Task: estimate the SevenNet-l3i5 (machine-learned potential) result for Mg$_{3}$MnO$_{4}$ in Pm$\bar{3}$m, #221.
Answer: volume per atom 10.2 Å3/atom

Task: estimate the DFT (PBEsol) result for Nb$_{2}$Ta in C2/m, #12.
Answer: volume per atom 17.6 Å3/atom